La2Zr3Zn2, (11-20) film, about 8 Å thick (on the ordered crystal's own axes), with Y for the outermost La
functional: HSE06
theoretical band gap: 0.0 eV

TaGeSb, film, in (100) orientation,, thickness ≈ 7 Å, indices referred to the ordered cell, Zr substituted for the outermost Ta
functional: HSE06
theoretical band gap: 0.0 eV

monoclinic Zr₂Hf₂Y₃LaO₁₄ (C2/m, No. 12)
functional: r2SCAN
theoretical band gap: 3.9 eV

monoclinic Sn₄IrRuCa₂ (Pm, No. 6)
functional: HSE06
theoretical band gap: 0.0 eV

tetragonal ZnPdTi₄ (P4/mmm, No. 123)
functional: HSE06
theoretical band gap: 0.0 eV

Cs2Fe4SbP3 (Amm2)
functional: AM05
theoretical band gap: 0.0 eV

monoclinic BiSn₃In (P2₁/m, No. 11), (100)-oriented surface, d_slab = 7.7 Å
functional: r2SCAN
theoretical band gap: 0.0 eV

monoclinic Al₅P₄As (Cm, No. 8)
functional: r2SCAN
theoretical band gap: 1.8 eV

MgAs₂, film, in (001) orientation,, approximately 8 Å thick, with P on the outermost As sites
functional: HISS
theoretical band gap: 1.8 eV

orthorhombic Cu₃NiNbTi₃ (Pmm2, No. 25)
functional: r2SCAN
theoretical band gap: 0.0 eV

monoclinic Cu₇Co (P2₁/m, No. 11)
functional: HSEsol
theoretical band gap: 0.0 eV

Ta6Mo (R-3), (10-11) surface, 8.2 Å film
functional: HISS
theoretical band gap: 0.0 eV

NbNi2Al (P4/mmm)
functional: HISS
theoretical band gap: 0.0 eV
observed: NbNi2Al (Heusler, Fm-3m): band gap 0 eV (a metal, no gap)

tetragonal TiScSi (P4/nmm, No. 129), (001)-oriented surface, d_slab = 7.2 Å
functional: vdW-DF-cx
theoretical band gap: 0.0 eV

orthorhombic CdMgTe₂ (Pmc2₁, No. 26)
functional: HSE06
theoretical band gap: 2.4 eV

tetragonal Zn₂AuMg (I4̄m2, No. 119), (100)-oriented surface, d_slab = 10.1 Å
functional: AM05
theoretical band gap: 0.0 eV

tetragonal ZrCu₄S₄ (I4̄2m, No. 121), (001)-oriented surface, d_slab = 21.4 Å
functional: MS0
theoretical band gap: 1.5 eV

orthorhombic InAu₆Cu₂ (Immm, No. 71)
functional: PBEsol
theoretical band gap: 0.0 eV

tetragonal LiKS (P4/nmm, No. 129), (100)-oriented surface, d_slab = 4.3 Å
functional: PBEsol
theoretical band gap: 2.0 eV

monoclinic Y₃Ge₂Si₂ (C2/m, No. 12), (001)-oriented surface, d_slab = 20.0 Å
functional: r2SCAN+SOC
theoretical band gap: 0.0 eV

hexagonal Co₃Ta (P6₃/mmc, No. 194), (0001)-oriented surface, d_slab = 4.1 Å
functional: HSE03
theoretical band gap: 0.0 eV

tetragonal Al₄Mo₂Sc (I4/mmm, No. 139), (101)-oriented surface, d_slab = 4.1 Å
functional: HSE06
theoretical band gap: 0.0 eV

Al₂AuSc₃, film, in (110) orientation,, around 10 Å in thickness
functional: HISS+SOC
theoretical band gap: 0.0 eV

TaMoO4 (I41md), (110) surface, 7.3 Å film
functional: r2SCAN
theoretical band gap: 0.0 eV